Crystal  Space group  Method  Remark  Intrinsic σ/τ along the a axis at 600 K [×10¹⁸ per Ω m s]  Intrinsic σ/τ along the a axis at 900 K [×10¹⁸ per Ω m s]  Undoped electrical conductivity over relaxation time along the c axis at 600 K [×10¹⁸ per Ω m s]  Undoped electrical conductivity over relaxation time along the c axis at 900 K [×10¹⁸ per Ω m s]
Cu3VSeS3  R3m  r2SCAN + spin-orbit coupling  The undoped crystal's own electrons and holes change the coefficient by 10 μV/K or more up to 10¹⁸ per cm³ at 900 K, and the second set's often at heavier doping and lower temperature too. Those values hang on the gap, and on giving electrons and holes the same relaxation time. r2SCAN usually makes a gap too narrow. HSE06 gives these bands a gap of 1.88 eV  0.00032  0.022  0.00031  0.021